Simulation summary

According to HSE06 on r2SCAN geometries, an O atom (bonded to 3 In at 2.08 to 2.12 Å) in amorphous InGaZnO4 of low density (4.75 g/cm³) (defect-free, quenched sample 6) (remark: such values missed their lab check; a learned potential made the glass) has a quadrupole coupling C_Q of ¹⁷O of 3.61 MHz.
According to LAK on r2SCAN geometries, an O atom (bonded to 2 In and 1 Ga; 3.80 Å from the defect) at interstitial H (charge -1; as H on metal; nearest metals Ga at 1.5 Å, Ga at 2.5 Å, In at 2.6 Å, In at 3.0 Å and In at 3.1 Å) in amorphous InGaZnO_x (In/Ga/Zn molar ratio 2/2/1) (remark: such values missed their lab check; a learned potential made the glass; usually not the lowest form at this charge; includes a lasting rearrangement of the glass) has a quadrupole coupling C_Q of ¹⁷O of 4.37 MHz.
At the r2SCAN with semicore states level, an O atom (bonded to 2 In, 1 Ga and 1 Zn at 1.91 to 2.26 Å) in amorphous In-Ga-Zn oxide (In:Ga:Zn = 2:1:1) (defect-free, quenched sample 5) (remark: such values missed their lab check; a learned potential made the glass; the sign means little, as η is near 1) shows a quadrupole coupling C_Q of ¹⁷O of -2.29 MHz.
At the DFT-r2SCAN level, an O atom (bonded to 1 In and 3 Zn; 2.80 Å from the defect) at interstitial H (charge -1; as H on metal; nearest metals Zn at 1.7 Å, Zn at 1.7 Å, Zn at 2.6 Å, In at 3.0 Å and Zn at 3.1 Å) in amorphous In-Zn oxide (In:Zn = 1:3) (remark: such values missed their lab check; a learned potential made the glass; usually not the lowest form at this charge; includes a lasting rearrangement of the glass) shows a quadrupole coupling C_Q of ¹⁷O of 2.67 MHz and a field-gradient asymmetry η of 0.27.
At the r2SCAN with semicore states level, an O atom (bonded to 3 In and 1 Zn at 2.03 to 2.23 Å) in amorphous In-Zn oxide (In:Zn = 1:1) (defect-free, quenched sample 3) (remark: such values missed their lab check; a learned potential made the glass) shows a quadrupole coupling C_Q of ¹⁷O of -2.94 MHz.